Simulation summary

## monoclinic HfO2 (P21/c), Ba on Hf's site next to interstitial F, charge 0, spin 1/2, about C1 symmetry, nucleus: Hf with 7 O at 2.05 to 2.26 Å, 2.23 Å from the atom with the most spin
HSE06 hybrid DFT results
remark: a lower, rearranged state exists; the isotropic part lacks core polarization
¹⁷⁷Hf Fermi contact hyperfine interaction: -12.8 MHz
axial part (A∥ − A_iso)/2 of the ¹⁷⁷Hf hyperfine tensor: -0.44 MHz